When H interstitial in amorphous In-Zn-O (In:Zn = 1:3) (Fermi level at the conduction band minimum (CBM), statistics over 28 possible electron trap sites) is calculated with HSE06 (relaxed in HSE06) (remark: a learned potential made the glass), the share of sites whose stable charge is +1 is 100 %.

When H interstitial in amorphous Ga-Zn-O (Ga:Zn = 1:5) (Fermi level at the conduction band minimum (CBM), statistics over 28 possible electron trap sites) is calculated with HSE06 (relaxed in HSE06) (remark: a learned potential made the glass), the share of sites whose stable charge is +1 is 100 %.

We ran HSE06 on an O vacancy holding one H in amorphous InGaZnO4 (cooled at 3 K/ps) (22 sampled sites that can trap electrons, Fermi level at the conduction band minimum) (remark: a learned potential made the glass; not checked against measurements) and found that its share of sites whose stable charge is +1 is 100 %.

We ran HISS on interstitial H in amorphous In-Zn oxide (In:Zn = 1:5) (24 sampled sites that can trap electrons, Fermi level at the conduction band minimum) (remark: a learned potential made the glass) and found that its share of sites whose stable charge is +1 is 100 %.

We ran r2SCAN on a substitutional H on an O site in amorphous indium gallium oxide (In/Ga = 1/5) (Fermi level at the conduction band minimum (CBM), statistics over 24 possible electron trap sites) (remark: a learned potential made the glass; not checked against measurements) and found that its share of sites whose stable charge is +1 is 96 % and its share of sites whose stable charge is -1 is 4 %.